| Crystal | Space group | System | Method | Remark | Result |
|---|---|---|---|---|---|
| (2×1) reconstruction of clean Si(001) | - | band of the Sb-H stretch of SbH2 bonded to Si (the lower in wavenumber of 2 such; one mode per cell) at the reacting site after the step SbH3(g) → SbH2* + H* (at the two atoms of one dimer (bare Si and bare Si)), 2.4 nm² surface cell | rev-vdW-DF2 | the product may have lower forms | harmonic normal-mode frequency 1763 cm-1 |
| gallium(III) arsenide (GaAs) | No. 216 | substitutional Sb on the As sublattice at an anti-phase boundary on (110), laterally displaced from the ideal structure, net charge 0 e (e > 0) | r²SCAN (VASP) | not checked against measurements; the reference site may not be converged | segregation energy at the site closest to the fault plane (negative = bound) -0.212 eV |
| rutile TiO<sub>2</sub> | - | (110) film strained 25% of the way to the lattice of SnO2, space group Imma | r²SCAN+rVV10 | not checked against measurements; its symmetry isn't settled | mean bond distance around Ti 1.961 angstrom; shortest Ti–ligand distance 1.856 angstrom; effective coordination number of Ti 5.8; largest titanium shift from the ideal position 0.14 angstrom; largest oxygen shift from the ideal position 0.01 angstrom |
| bixbyite In2O3 | Ia-3 | Mo on In's site, on the In site with 6 O neighbours at a mean 2.19 Å, net spin 0 μB at charge +3 and 1 μB at charge +2 | HSE06 | such barriers missed their lab check, and real ones can be far lower | Marcus-theory energy barrier to electron capture, initial charge +3 0.00 eV |